{"compound": "zirconium germanate", "space_group": "P-4m2", "method": "GGA-PBE", "remark": "doubtful: it includes the strain energy of another functional's geometry", "formation energy [eV atom⁻¹]": -2.26}
{"compound": "AgNaB2S4", "space_group": "I422", "method": "PET-OMat-S (machine-learned potential)", "formation energy [eV atom⁻¹]": -0.41}
{"compound": "NbTiCN", "space_group": "P4/mmm", "method": "GGA-PBE", "remark": "doubtful: it includes the strain energy of another functional's geometry", "formation energy [eV atom⁻¹]": -1.07}
{"compound": "In3B5N8", "space_group": "P3m1", "method": "DFT-LDA", "remark": "doubtful: it includes the strain energy of another functional's geometry", "formation energy [eV atom⁻¹]": -0.07}
{"compound": "BAlAsSb", "space_group": "Pmm2", "method": "MACE-MPA-0 (machine-learned potential)", "formation energy [eV atom⁻¹]": 0.10}
{"compound": "sodium alanate", "space_group": "I-4m2", "method": "MACE-MPA-0 (machine-learned potential)", "formation energy [eV atom⁻¹]": -0.14, "experimental value": "NaAlH4 (I41/a): formation enthalpy -115.5 kJ/mol (298 K)"}
{"compound": "AlInO3", "space_group": "R3m", "method": "SevenNet-0 (machine-learned potential)", "formation energy [eV atom⁻¹]": -2.30}
{"compound": "TaLaPb2O6", "space_group": "C2/m", "method": "MACE-MPA-0+D3(BJ) (machine-learned potential)", "formation energy [eV atom⁻¹]": -2.53}